First-principles data

1. molecular O2 trapped interstitially in an amorphous In/Ga/Zn oxide, In:Ga:Zn = 1:4:1, located by a void, where at net charge 0 it sits as triplet molecular O2, one O free of metal bonds and the other forming a 2.62 Å In–O bond, electron chemical potential at the CBM, gaseous O2 as reference state: HSE06 (remark: a learned potential made the glass; not checked against measurements, and a related check on crystals missed; without dispersion; one site in one model) formation energy (charge -1) 0.42 eV, formation energy (charge -2) -0.41 eV
2. Al(acac)(CH3)/Ru(10-15) adsorption complex, acac: acetylacetonate: rev-vdW-DF2 (remark: this method missed its lab check; some starts fell apart, so it may be short-lived) formation energy (against Al(s), CH4(g), H2O(g) and H2(g)) 1.11 eV
3. Ni(tmeda) adsorbed on Al/Ni-terminated NiAl(110), tmeda: tetramethylethylenediamine: rev-vdW-DF2 (remark: this method missed its lab check) formation energy (against Ni(s), CH4(g), NH3(g) and H2(g)) 4.72 eV
4. CoSi2 (space group Fm-3m), neutral Si vacancy, rich limits set by the pure elements or spontaneous vacancies, ignoring other compounds: PBEsol on r2SCAN geometries (remark: not checked against measurements) formation energy (Co-rich) 1.71 eV, formation energy (Si-rich) 2.58 eV
5. CH3CH2C adsorbed on Al-terminated Al3Ta(110): RPBE//rev-vdW-DF2 (remark: the same calculation in rev-vdW-DF2 missed its lab check) formation energy (against CH4(g) and H2(g)) 3.48 eV
6. MoH(CO)2 adsorbed on the Mo (110) facet: optB88-vdW//rev-vdW-DF2 (remark: the same calculation in rev-vdW-DF2 missed its lab check) formation energy (against Mo(s), CH4(g), H2O(g) and H2(g)) 1.18 eV
7. interstitial H near the interface of SiO2 on Si(001) (model 2), 7.3 Å into the Si from interface 1, bonded to 2 Si at charge +1, bonded to 1 Si at charge -1, Fermi level at the VBM of Si, against H2 molecules: HISS (remark: one site in one model; not checked against measurements) formation energy (charge +1) 0.68 eV, formation energy (charge 0) 1.89 eV
8. adsorbed SiH2Cl on the Ni-terminated (100) surface of δ-Ni2Si (axis convention b < a < c): rev-vdW-DF2 (remark: this method missed its lab check) formation energy (against SiH4(g), HCl(g) and H2(g)) -2.70 eV
9. NH2 adsorbed on Ir(111) precovered with 1.9 (EtCp) per nm², 1.61 nm² cell: r2SCAN+rVV10//rev-vdW-DF2 (remark: the same calculation in rev-vdW-DF2 missed its lab check on clean surfaces) formation energy (against NH3(g) and H2(g)) -0.30 eV
10. W adatom on the bcc W(111) surface, ideal unreconstructed surface, larger cell, N_sites = 135: r2SCAN (remark: not checked against measurements; this ideal face wouldn't be stable in equilibrium) formation energy (against the bulk) 0.22 eV
11. F dopant at the O site of amorphous In-Zn-O with cation ratio In:Zn = 1:5, E_F = E_C, relative to ½F2 and ½O2, O site with Zn neighbors at 1.96, 1.99, 2.01 and 2.09 Å in the pristine host: HISS (remark: a learned potential made the glass; not checked against measurements; one site in one model) formation energy (charge +1) -0.74 eV
12. substitutional Cl at the O site in amorphous InGaZnO4 quenched at 3 K/ps, in place of an O atom that had three Ga neighbors at 1.89, 1.89 and 1.92 Å, Fermi level at the bottom of the conduction band, with 1/2 Cl2 and 1/2 O2 as references: HSE06 (remark: a learned potential made the glass; not checked against measurements; one site in one model; includes a lasting rearrangement of the glass) formation energy (charge +1) 1.59 eV, formation energy (charge -1) 3.17 eV